Simulation summary

[r2SCAN] zeta-niobia, Co on the Nb site (remark: this charge state isn't settled): d_min(Co–O), q = -2 = 1.86 Å, Co off-site displacement, q = -2 = 0.26 Å
[HSE06] hexagonal lanthanum(III) oxide, Co on the La site: d_min(Co–O), q = 0 = 1.81 Å, Co off-site displacement, q = 0 = 0.75 Å, d_min(Co–O), q = -1 = 1.98 Å, Co off-site displacement, q = -1 = 0.80 Å, d_min(Co–O), q = -2 = 1.90 Å, Co off-site displacement, q = -2 = 1.09 Å